Calculated properties

## lithium hydroxide in P4/nmm, point defect Mn_{Li}, sublattice concentration 1/16
vdW-DF-cx results
net spin moment of the cell: 4 μB
largest spin moment on one atom: 3.901 μB

## VTl3Se4 in I-43m, point defect P_{Se}, 6.25% P doping
revPBE results
net spin moment of the cell: 0.996 μB
largest spin moment on one atom: 0.346 μB

## Al2GaIn2As5 in Cm, point defect Si_{As} (next to 1 Al and 3 In), sublattice concentration 1/15
revPBE results
remark: doubtful
net spin moment of the cell: 0.006 μB
largest spin moment on one atom: 0.001 μB

## magnesium metasilicate in C2/m, neutral point defect V_{Mg}, 30 atoms per supercell
DFT-PBE results
remark: doubtful
net spin moment of the cell: 1.999 μB

## Cd3SSe2 in Cm, point defect As_{S} (site 1 of 2), sublattice concentration 1/6
DFT-PBEsol results
remark: doubtful
net spin moment of the cell: 0.357 μB
largest spin moment on one atom: 0.073 μB

## Li2Be2GeS in P4mm, neutral Ge vacancy, 24-atom cell
DFT-HSE06 results
remark: doubtful
net spin moment of the cell: 0.250 μB
largest spin moment on one atom: 0.022 μB

## wurtzite MgTe in P63mc, I substituting for Te, under -0.5% of biaxial strain in the (0001) plane, 1 in 18
SCAN results
remark: doubtful
net spin moment of the cell: 0.239 μB
largest spin moment on one atom: 0.005 μB

## Co3LiO6 in C2/m, neutral point defect V_{Co} (site 2 of 2), 30 atoms per supercell
WC results
net spin moment of the cell: 9 μB
largest spin moment on one atom: 0.805 μB

## KAgO2 in Cmcm, Sr substituting for K, 25% Sr
DFT-PBE results
net spin moment of the cell: 0.961 μB
largest spin moment on one atom: 0.185 μB

## tetragonal potassium niobate, neutral point defect V_{K}, 30 atoms per supercell
DFT-PBEsol results
remark: doubtful
net spin moment of the cell: 0.476 μB
largest spin moment on one atom: 0.039 μB

## ZnO in F-43m, N substituting for O, 6.25% N
DFT (LDA) results
remark: doubtful
net spin moment of the cell: 0.005 μB
largest spin moment on one atom: 0.001 μB

## ScInAl2N4 in P3m1, neutral N vacancy (next to 3 Al and 1 Sc), 32-atom cell
DFT-r2SCAN results
remark: doubtful
net spin moment of the cell: 0.123 μB
largest spin moment on one atom: 0.024 μB

## Pb2RbPBr2 in P-6m2, point defect S_{P}, sublattice concentration 1/4
DFT-PBEsol results
remark: doubtful
net spin moment of the cell: 0.000 μB
largest spin moment on one atom: 0.000 μB

## ordered Sc0.5In0.5N in R-3m, point defect Ge_{N}, sublattice concentration 1/14
PW91 results
remark: doubtful
net spin moment of the cell: 0.478 μB
largest spin moment on one atom: 0.137 μB

## Ga3YN4 in P3m1, point defect Ge_{N} (site 1 of 4), 25% Ge doping
DFT-r2SCAN results
remark: doubtful: the k-mesh, or the interpolation on it, may be too coarse
net spin moment of the cell: 0.086 μB
largest spin moment on one atom: 0.035 μB

## VRbCl3 in P6_3/mmc, point defect S_{Cl}, 8.33% S doping
DFT-PBE results
net spin moment of the cell: 11 μB
largest spin moment on one atom: 2.510 μB

## matlockite-type SrFCl in P4/nmm, La substituting for Sr, 1 in 8
DFT-PBE results
remark: doubtful
net spin moment of the cell: 0.185 μB
largest spin moment on one atom: 0.085 μB

## SnGeSi2O8 in Cmmm, neutral point defect V_{Si}, 24 atoms per supercell
DFT-PBE results
net spin moment of the cell: 3.969 μB
largest spin moment on one atom: 0.372 μB

## 4H-SnS2 in P63mc, P substituting for S (site 2 of 2), 1 in 16
optB88-vdW results
remark: doubtful
net spin moment of the cell: 0.189 μB
largest spin moment on one atom: 0.082 μB

## Al2GaInN4 in Pm, neutral point defect V_{In}, 32 atoms per supercell
DFT-PBEsol results
net spin moment of the cell: 3 μB
largest spin moment on one atom: 0.435 μB

## Al2SeS in P-6m2, neutral Al-on-Se antisite, 32-atom cell
DFT (LDA) results
remark: doubtful: the moment doesn't fit the electron count, so bands are partly filled on this k-mesh
net spin moment of the cell: 0.769 μB
largest spin moment on one atom: 0.043 μB

## Al2InN3 in P3m1, neutral point defect V_{N} (site 3 of 6), 36 atoms per supercell
DFT-PBEsol results
net spin moment of the cell: 0.993 μB
largest spin moment on one atom: 0.061 μB

## Al2GaN3 in Cm, neutral point defect V_{Al} (site 4 of 4), 36 atoms per supercell
DFT-PBE results
net spin moment of the cell: 3 μB
largest spin moment on one atom: 0.232 μB

## B20 CoSi in P213, Zn substituting for Co, 1 in 16
DFT-PBE results
remark: doubtful: the moment doesn't fit the electron count, so bands are partly filled on this k-mesh
net spin moment of the cell: 0.510 μB
largest spin moment on one atom: 0.050 μB